DFT results

the reaction MoI4(g) + N2H4(g) → MoN(s) + 1/2 H2(g) + 2 I2(g) + NH3(g) was studied in rev-vdW-DF2 (remark: this method missed its lab check, putting depositions too far uphill), where its reaction energy (electronic) equals -1.22 eV, its reaction free energy at 200 °C with each gas at 1 bar equals -2.10 eV, its reaction free energy at 300 °C with each gas at 1 bar equals -2.24 eV and its reaction free energy at 400 °C with each gas at 1 bar equals -2.38 eV.
the reaction W((CH3)3CN)2(N(CH3)2)2(g) + 3 H2(g) → W(s) + 4 HCN(g) + 8 CH4(g) was studied in rev-vdW-DF2 (remark: this method missed its lab check, putting depositions too far uphill), where its reaction energy (electronic) equals 2.74 eV, its reaction free energy at 200 °C with each gas at 1 bar equals -3.50 eV, its reaction free energy at 300 °C with each gas at 1 bar equals -4.72 eV and its reaction free energy at 400 °C with each gas at 1 bar equals -5.92 eV.
Within rev-vdW-DF2, the reaction Rh(C2H4)2Cp(g) + 1/2 CH3OH(g) → Rh(s) + CpH(g) + 2 C2H4(g) + 1/2 HCHO(g) (remark: this method missed its lab check, putting depositions too far uphill) is found to have a reaction energy (electronic) of 0.89 eV, a reaction free energy at 200 °C with each gas at 1 bar of -0.76 eV, a reaction free energy at 300 °C with each gas at 1 bar of -1.07 eV and a reaction free energy at 400 °C with each gas at 1 bar of -1.38 eV.
the reaction Zr(N(CH3)2)4(g) + 3/2 [Al(N(CH3)2)3]2(g) → ZrAl3(s) + 13 CH3NCH2(g) + 13/2 H2(g) was studied in RPBE//rev-vdW-DF2 (remark: this method missed its lab check, putting depositions too far uphill), where its reaction energy (electronic) equals 15.51 eV, its reaction free energy at 200 °C with each gas at 1 bar equals 0.91 eV, its reaction free energy at 300 °C with each gas at 1 bar equals -1.64 eV and its reaction free energy at 400 °C with each gas at 1 bar equals -4.20 eV.
Within optB88-vdW//rev-vdW-DF2, the reaction 13 Al(CH3)3(g) + 5/2 [NiCl2]2(g) → Ni5Al3(s) + 10 Al(CH3)2Cl(g) + 19 CH3(g) (remark: this method missed its lab check, putting depositions too far uphill) is found to have a reaction energy (electronic) of 13.10 eV, a reaction free energy at 200 °C with each gas at 1 bar of 3.58 eV, a reaction free energy at 300 °C with each gas at 1 bar of 1.92 eV and a reaction free energy at 400 °C with each gas at 1 bar of 0.28 eV.
the reaction 1/2 [Cu(Me-amd)]2(g) + 1/2 CH3CH2OH(g) → Cu(s) + HMe-amd(g) + 1/2 CH3CHO(g) (HMe-amd: N,N'-dimethylacetamidine, Me-amd: N,N'-dimethylacetamidinate) was studied in r2SCAN+rVV10//rev-vdW-DF2 (remark: this method missed its lab check, putting depositions too far uphill), where its reaction energy (electronic) equals -0.36 eV, its reaction free energy at 200 °C with each gas at 1 bar equals -0.88 eV, its reaction free energy at 300 °C with each gas at 1 bar equals -0.98 eV and its reaction free energy at 400 °C with each gas at 1 bar equals -1.08 eV.
Within rev-vdW-DF2, the reaction 3 Hf(N(CH3)2)3Cp(g) + 3 N2H4(g) → Hf3N4(s) + 3 CpH(g) + 9/2 C2H4(g) + 9 HCN(g) + 15 H2(g) + 2 NH3(g) (remark: this method missed its lab check, putting depositions too far uphill) is found to have a reaction energy (electronic) of 15.88 eV, a reaction free energy at 200 °C with each gas at 1 bar of -6.59 eV, a reaction free energy at 300 °C with each gas at 1 bar of -10.35 eV and a reaction free energy at 400 °C with each gas at 1 bar of -14.13 eV.
the reaction Ni(Me-amd)2(g) + SiH4(g) → Ni(s) + [CH3][N]1[SiH]2[N]([CH3])[C]12[CH3](g) + C2H6(g) + 2 CH2NH(g) (Me-amd: N,N'-dimethylacetamidinate) was studied in r2SCAN+rVV10//rev-vdW-DF2 (remark: this method missed its lab check, putting depositions too far uphill), where its reaction energy (electronic) equals 0.69 eV, its reaction free energy at 200 °C with each gas at 1 bar equals -0.85 eV, its reaction free energy at 300 °C with each gas at 1 bar equals -1.18 eV and its reaction free energy at 400 °C with each gas at 1 bar equals -1.50 eV.
Within RPBE//rev-vdW-DF2, the reaction Mo(PhEt)2(g) + 32 H2O(g) → Mo(s) + 16 CO2(g) + 42 H2(g) (PhEt: ethylbenzene) (remark: this method missed its lab check, putting depositions too far uphill) is found to have a reaction energy (electronic) of 13.50 eV, a reaction free energy at 200 °C with each gas at 1 bar of -6.74 eV, a reaction free energy at 300 °C with each gas at 1 bar of -9.41 eV and a reaction free energy at 400 °C with each gas at 1 bar of -12.19 eV.
Within RPBE//rev-vdW-DF2, the reaction Co(EtCp)2(g) + 28 H2O(g) → Co(s) + 14 CO2(g) + 37 H2(g) (remark: this method missed its lab check, putting depositions too far uphill) is found to have a reaction energy (electronic) of 11.70 eV, a reaction free energy at 200 °C with each gas at 1 bar of -5.91 eV, a reaction free energy at 300 °C with each gas at 1 bar of -8.23 eV and a reaction free energy at 400 °C with each gas at 1 bar of -10.64 eV.
Within optB88-vdW//rev-vdW-DF2, 5 Mo(CO)6 + 3 SiH4 → Mo5Si3 + 30 CO + 6 H2 (Mo5Si3 solid, all other species gaseous) (remark: this method missed its lab check, putting depositions too far uphill) is found to have a reaction energy (electronic) of 22.32 eV, a reaction free energy at 200 °C with each gas at 1 bar of 2.00 eV, a reaction free energy at 300 °C with each gas at 1 bar of -1.86 eV and a reaction free energy at 400 °C with each gas at 1 bar of -5.67 eV.
the reaction TiCl4(g) + 6 SiH2I2(g) → TiSi2(s) + 4 SiClI3(g) + 6 H2(g) was studied in optB88-vdW//rev-vdW-DF2 (remark: this method missed its lab check, putting depositions too far uphill), where its reaction energy (electronic) equals 0.23 eV, its reaction free energy at 200 °C with each gas at 1 bar equals -0.96 eV, its reaction free energy at 300 °C with each gas at 1 bar equals -1.17 eV and its reaction free energy at 400 °C with each gas at 1 bar equals -1.40 eV.
Within optB88-vdW//rev-vdW-DF2, the reaction 2 Ni(iPr-amd)2(g) + SiHCl3(g) + 7 H2(g) → Ni2Si(s) + 4 CH3CH(CH3)NCHCH3(g) + 6 C2H4(g) + 3 HCl(g) + 4 NH3(g) (iPr-amd: N,N'-diisopropylacetamidinate) (remark: this method missed its lab check, putting depositions too far uphill) is found to have a reaction energy (electronic) of 3.35 eV, a reaction free energy at 200 °C with each gas at 1 bar of -2.97 eV, a reaction free energy at 300 °C with each gas at 1 bar of -4.33 eV and a reaction free energy at 400 °C with each gas at 1 bar of -5.65 eV.
the reaction Sc(Me-amd)3(g) + 13/2 Si2Cl6(g) → ScSi(s) + 12 SiCl2(g) + 3 C2H2(g) + 6 HCN(g) + 15 HCl(g) (Me-amd: N,N'-dimethylacetamidinate) was studied in rev-vdW-DF2 (remark: this method missed its lab check, putting depositions too far uphill), where its reaction energy (electronic) equals 49.36 eV, its reaction free energy at 200 °C with each gas at 1 bar equals 25.17 eV, its reaction free energy at 300 °C with each gas at 1 bar equals 20.78 eV and its reaction free energy at 400 °C with each gas at 1 bar equals 16.41 eV.
the reaction 54/13 ZrAl3(s) + Zr(CH3O)(MeCp)2(CH3)(g) → 1/3 Al2O3(s) + 2.949 Al4C3(s) + 67/13 ZrC(s) + 10 H2(g) was studied in RPBE//rev-vdW-DF2 (remark: this method missed its lab check, putting depositions too far uphill), where its reaction energy (electronic) equals -0.17 eV, its reaction free energy at 200 °C with each gas at 1 bar equals -6.77 eV, its reaction free energy at 300 °C with each gas at 1 bar equals -7.64 eV and its reaction free energy at 400 °C with each gas at 1 bar equals -8.54 eV.
Within RPBE//rev-vdW-DF2, the reaction 5 Ti(N(CH3)2)2Cl2(g) + 19 SiH2Cl2(g) → Ti5Si3(s) + 16 SiHCl3(g) + 10 CH3NCH2(g) + 16 H2(g) (remark: this method missed its lab check, putting depositions too far uphill) is found to have a reaction energy (electronic) of 14.76 eV, a reaction free energy at 200 °C with each gas at 1 bar of 2.72 eV, a reaction free energy at 300 °C with each gas at 1 bar of 0.67 eV and a reaction free energy at 400 °C with each gas at 1 bar of -1.41 eV.
Within RPBE//rev-vdW-DF2, the reaction 3 Mo((CH3)3CN)2(N(CH3)2)2(g) + SiHCl3(g) → Mo3Si(s) + 6 CH3C(CH2)CH3(g) + 6 CH3NCH2(g) + 5 H2(g) + 3 N2(g) + 3 HCl(g) (remark: this method missed its lab check, putting depositions too far uphill) is found to have a reaction energy (electronic) of 8.74 eV, a reaction free energy at 200 °C with each gas at 1 bar of -6.91 eV, a reaction free energy at 300 °C with each gas at 1 bar of -9.69 eV and a reaction free energy at 400 °C with each gas at 1 bar of -12.48 eV.
the reaction Ti(CH3CH(CH3)O)4(g) + (CH3)2NNH2(g) → TiN(s) + 3 CH3C(CH3)O(g) + CH3CH2CH3(g) + HN(CH3)2(g) + 1/2 H2(g) + H2O(g) was studied in rev-vdW-DF2 (remark: this method missed its lab check, putting depositions too far uphill), where its reaction energy (electronic) equals 1.22 eV, its reaction free energy at 200 °C with each gas at 1 bar equals -2.67 eV, its reaction free energy at 300 °C with each gas at 1 bar equals -3.38 eV and its reaction free energy at 400 °C with each gas at 1 bar equals -4.09 eV.
Within r2SCAN+rVV10//rev-vdW-DF2, the reaction Ni(EtCp)2(g) + 3 AlH3(N(CH3)3)(g) → NiAl3(s) + 2 EtCpH(g) + 3 N(CH3)3(g) + 7/2 H2(g) (EtCpH: 1-ethylcyclopentadiene) (remark: this method missed its lab check, putting depositions too far uphill) is found to have a reaction energy (electronic) of -2.10 eV, a reaction free energy at 200 °C with each gas at 1 bar of -4.76 eV, a reaction free energy at 300 °C with each gas at 1 bar of -5.30 eV and a reaction free energy at 400 °C with each gas at 1 bar of -5.84 eV.
the reaction Ru(dmbd)(CO)3(g) + 5/4 CH3OH(g) → Ru(s) + 5/4 dmbd(g) + 3/2 CO2(g) + 5/4 HCHO(g) (dmbd: 2,3-dimethylbutadiene) was studied in r2SCAN+rVV10//rev-vdW-DF2 (remark: this method missed its lab check, putting depositions too far uphill), where its reaction energy (electronic) equals 0.65 eV, its reaction free energy at 200 °C with each gas at 1 bar equals -0.52 eV, its reaction free energy at 300 °C with each gas at 1 bar equals -0.73 eV and its reaction free energy at 400 °C with each gas at 1 bar equals -0.94 eV.
Within r2SCAN+rVV10//rev-vdW-DF2, RuF5(g) + 4 AlH(CH3)2(g) → RuAl(s) + 2 Al(CH3)2F(g) + AlF3(g) + 4 CH4(g) (remark: this method missed its lab check, putting depositions too far uphill) is found to have a reaction energy (electronic) of -17.05 eV, a reaction free energy at 200 °C with each gas at 1 bar of -17.07 eV, a reaction free energy at 300 °C with each gas at 1 bar of -17.16 eV and a reaction free energy at 400 °C with each gas at 1 bar of -17.24 eV.
the reaction Ni(dmap)2(g) + 3 SiH2I2(g) → NiSi(s) + 2 SiI3OCH(CH2N(CH3)2)(CH3)(g) + 3 H2(g) (dmap: 1-dimethylamino-2-propoxide) was studied in r2SCAN+rVV10//rev-vdW-DF2 (remark: this method missed its lab check, putting depositions too far uphill), where its reaction energy (electronic) equals -3.62 eV, its reaction free energy at 200 °C with each gas at 1 bar equals -4.02 eV, its reaction free energy at 300 °C with each gas at 1 bar equals -4.09 eV and its reaction free energy at 400 °C with each gas at 1 bar equals -4.17 eV.
Within r2SCAN+rVV10//rev-vdW-DF2, the reaction Co(iPr-dad)2(g) + 2/3 Si3H8(g) → CoSi2(s) + 4 CH3CCH(g) + 4 HCN(g) + 26/3 H2(g) (iPr-dad: 1,4-diisopropyl-1,4-diazabutadiene) (remark: this method missed its lab check, putting depositions too far uphill) is found to have a reaction energy (electronic) of 15.97 eV, a reaction free energy at 200 °C with each gas at 1 bar of 3.49 eV, a reaction free energy at 300 °C with each gas at 1 bar of 1.32 eV and a reaction free energy at 400 °C with each gas at 1 bar of -0.85 eV.
Within RPBE//rev-vdW-DF2, the reaction Ir(hfac)(CO)2(g) + 1/2 N2H4(g) → Ir(s) + 2 CF3CHO(g) + HCN(g) + 2 CO(g) (hfac: hexafluoroacetylacetonate) (remark: this method missed its lab check, putting depositions too far uphill) is found to have a reaction energy (electronic) of 2.69 eV, a reaction free energy at 200 °C with each gas at 1 bar of -0.50 eV, a reaction free energy at 300 °C with each gas at 1 bar of -1.09 eV and a reaction free energy at 400 °C with each gas at 1 bar of -1.68 eV.
Within r2SCAN+rVV10//rev-vdW-DF2, the reaction 2 MoCl4(g) + 8/3 NH3(g) → Mo2N(s) + 5/6 N2(g) + 8 HCl(g) (remark: this method missed its lab check, putting depositions too far uphill) is found to have a reaction energy (electronic) of 3.20 eV, a reaction free energy at 200 °C with each gas at 1 bar of 0.15 eV, a reaction free energy at 300 °C with each gas at 1 bar of -0.32 eV and a reaction free energy at 400 °C with each gas at 1 bar of -0.80 eV.
the reaction 2 Ni(dmap)2(g) + 13 Al(CH3)2Cl(g) → Ni2Al3(s) + 7/2 Al(dmap)(CH3)2(g) + 1/2 Al(dmap)Cl2(g) + 6 Al(CH3)Cl2(g) + 13/2 C2H2(g) + 13 H2(g) (dmap: 1-dimethylamino-2-propoxide) was studied in rev-vdW-DF2 (remark: this method missed its lab check, putting depositions too far uphill), where its reaction energy (electronic) equals 10.43 eV, its reaction free energy at 200 °C with each gas at 1 bar equals 0.82 eV, its reaction free energy at 300 °C with each gas at 1 bar equals -0.68 eV and its reaction free energy at 400 °C with each gas at 1 bar equals -2.21 eV.
the reaction Cu(P(CH3)3)(acac)(g) + 2 [AlH(CH3)2]2(g) → CuAl(s) + Al(acac)(CH3)2(g) + 2 Al(CH3)3(g) + P(CH3)3(g) + 2 H2(g) (acac: acetylacetonate) was studied in RPBE//rev-vdW-DF2 (remark: this method missed its lab check, putting depositions too far uphill), where its reaction energy (electronic) equals -1.35 eV, its reaction free energy at 200 °C with each gas at 1 bar equals -3.38 eV, its reaction free energy at 300 °C with each gas at 1 bar equals -3.77 eV and its reaction free energy at 400 °C with each gas at 1 bar equals -4.15 eV.
Within r2SCAN+rVV10//rev-vdW-DF2, the reaction TiCpCl3(g) + 17 AlH(CH3)2(g) → TiAl(s) + 13 Al(CH3)3(g) + 3 AlCl(g) + 7/2 H2(g) (remark: this method missed its lab check, putting depositions too far uphill) is found to have a reaction energy (electronic) of -5.12 eV, a reaction free energy at 200 °C with each gas at 1 bar of -4.48 eV, a reaction free energy at 300 °C with each gas at 1 bar of -4.55 eV and a reaction free energy at 400 °C with each gas at 1 bar of -4.60 eV.
Within rev-vdW-DF2, the reaction MoCl5(g) + 9 SiH2I2(g) → MoSi2(s) + 9/2 SiI4(g) + 5/2 SiCl2(g) + 9 H2(g) (remark: this method missed its lab check, putting depositions too far uphill) is found to have a reaction energy (electronic) of -1.61 eV, a reaction free energy at 200 °C with each gas at 1 bar of -4.57 eV, a reaction free energy at 300 °C with each gas at 1 bar of -5.11 eV and a reaction free energy at 400 °C with each gas at 1 bar of -5.65 eV.
the reaction Pt(CH3)2(cod)(g) + 45/4 O2(g) → Pt(s) + 10 CO2(g) + 13/2 H2(g) + 5/2 H2O(g) (cod: 1,5-cyclooctadiene) was studied in RPBE//rev-vdW-DF2 (remark: this method missed its lab check, putting depositions too far uphill), where its reaction energy (electronic) equals -44.18 eV, its reaction free energy at 200 °C with each gas at 1 bar equals -48.91 eV, its reaction free energy at 300 °C with each gas at 1 bar equals -49.71 eV and its reaction free energy at 400 °C with each gas at 1 bar equals -50.53 eV.
Within RPBE//rev-vdW-DF2, the reaction Ni(EtCp)2(g) + 4 SiH2I2(g) → NiSi2(s) + 2 cyclo[C(CHCH3)CHCHCHCH](g) + 2 SiI4(g) + 5 H2(g) (remark: this method missed its lab check, putting depositions too far uphill) is found to have a reaction energy (electronic) of 0.36 eV, a reaction free energy at 200 °C with each gas at 1 bar of -2.04 eV, a reaction free energy at 300 °C with each gas at 1 bar of -2.46 eV and a reaction free energy at 400 °C with each gas at 1 bar of -2.88 eV.
Within optB88-vdW//rev-vdW-DF2, the reaction Hf(N(CH3)2)3Cp(g) + 1/3 Si3H8(g) → HfSi(s) + 4 C2H4(g) + 3 HCN(g) + 10/3 H2(g) (remark: this method missed its lab check, putting depositions too far uphill) is found to have a reaction energy (electronic) of 8.08 eV, a reaction free energy at 200 °C with each gas at 1 bar of 0.95 eV, a reaction free energy at 300 °C with each gas at 1 bar of -0.34 eV and a reaction free energy at 400 °C with each gas at 1 bar of -1.62 eV.